DFT results

Calculations on the reaction [C8H10O2Si]H* + RuO4 → [C8H10O2Si]ORuO2(OH)* at a full inhibitor layer of trimethoxy(phenyl)silane (bound by SiPh(OMe)3 + H* → SiC8H11O2* + CH4O; 2.1 per nm²), less one molecule per cell, on a-SiO2 (4.1 OH/nm²) (in-plane cell area 1.45 nm², pressure of the gas 10 Pa) with transition-state theory on r2SCAN+rVV10 (remark: not checked against measurements; a lower path may exist; one patch of a glass that a learned potential made; the reference layer relaxed to a lower form; the slab has a lower form; with estimated vibrations) yield an Arrhenius activation energy of the reaction from the adsorbed state at 250 °C of 0.97 eV, a log₁₀ of the Arrhenius prefactor for the surface reaction starting from the adsorbed state, in s⁻¹, at 250 °C of 11.7, a log10 of the rate constant from the adsorbed state in s⁻¹ at 250 °C of 2.4, a log k_b (base 10, backward reaction, s⁻¹) at 250 °C of -7.8 and a decadic logarithm of the reaction probability per incident molecule at 250 °C of -8.4.